DFT results

We ran HSE on MoCrO6 (space group Pm, No. 6) and found that its calculated bandgap energy is 3.36 eV. We ran HSE06@PBE on moissanite-6H (SiC) (+2% biaxial strain in the (0001) plane, other dimensions held) and found that its calculated bandgap energy is 2.87 eV. When unstrained SiC (6H, P63mc) is measured, the band gap is 3.02 eV (298 K). We ran GGA-PBEsol on ordered Mg0.5Zn0.5O (space group P-6m2, No. 187) (+1.6% uniaxial strain along [0001], other dimensions held) and found that its static ε_r is 14.9. When PrMn3C2 (space group P6/mmm) (on the lattice of PrRu3C2) is calculated with DFT-LDA, the spin polarization around the Fermi energy is 20.88 % and the maximum site-projected spin moment is 1.373 μB. When In2GaP2As (space group P3m1, No. 156) is calculated with GGA-PBEsol, the unit-cell edge length a is 4.101 angstrom, the unit cell dimension c is 10.10 angstrom, the ρ is 4.927 g/cm3 and the nearest-neighbor distance averaged over all atoms is 2.470 angstrom. We ran PBEsol+SOC on a sheet of TiReSe4 and found that its workfunction is 5.32 eV. When In5Ga3Se6S2 (space group P3m1, No. 156) (-1.6% uniaxial strain along [0001]) is calculated with PBE+D3(BJ), the unit-cell edge length a is 3.899 angstrom, the unit cell dimension c is 32.16 angstrom, the ρ is 5.181 g/cm3, the nearest-neighbor distance averaged over all atoms is 2.553 angstrom, the minimum first-shell distance around Ga is 2.443 angstrom and the longest Ga bond length in the first coordination shell is 2.615 angstrom. When Zn2BVO6 (space group R3) is calculated with GGA-PBEsol, the ρ is 5.025 g/cm3, the nearest-neighbor distance averaged over all atoms is 1.643 angstrom, the unit-cell edge length a is 4.804 angstrom, the unit cell dimension c is 14.31 angstrom and the ⟨d_NN⟩ (Zn site, 6-fold coordination) is 2.095 angstrom.